compound & symmetry & functional & result \\
\hline
B3 Ca1 Ga1 O7 & Cmme, no. 67 & DFT-r2SCAN & root-mean-square displacement of Ca along one axis at 0 K 0.052 Å; root-mean-square displacement of Ga along one axis at 0 K 0.035 Å; root-mean-square displacement of B along one axis at 0 K 0.049 Å; root-mean-square displacement of O along one axis at 0 K 0.049 Å \\
CuHg2GaTe4 & I-42m & r2SCAN+rVV10 & root-mean-square displacement of Cu along one axis at 0 K 0.054 Å; root-mean-square displacement of Hg along one axis at 0 K 0.046 Å; root-mean-square displacement of Ga along one axis at 0 K 0.047 Å; root-mean-square displacement of Te along one axis at 0 K 0.041 Å \\
Hf1 N2 Sr1 & P4/nmm, no. 129 & DFT-r2SCAN & root-mean-square displacement of Sr along one axis at 0 K 0.043 Å; root-mean-square displacement of Hf along one axis at 0 K 0.027 Å; root-mean-square displacement of N along one axis at 0 K 0.060 Å \\
IrF3 & Fd-3m & DFT-r2SCAN & root-mean-square displacement of Ir along one axis at 0 K 0.029 Å; root-mean-square displacement of F along one axis at 0 K 0.062 Å \\